Computed values

## Ta<sub>2</sub>AsP [Imm2, orthorhombic]
PET-MAD-S 1.6 (machine-learned potential) results
cell volume per atom: 16.5 Å³/atom

## NaAgLi2S2 [P-4m2]
DFT (PBE) results
cell volume per atom: 18.9 Å³/atom